Within r²SCAN, a monoclinic ordered Sc0.25In0.5Al0.25N(0 1 0) slab [Cm] (8.5 Å film) is found to have an average nearest-neighbour interatomic distance of 1.968 Å, a height difference between the highest and lowest nuclei in the film of 7.124 Å and a shortest nearest-neighbor distance of 1.800 Å.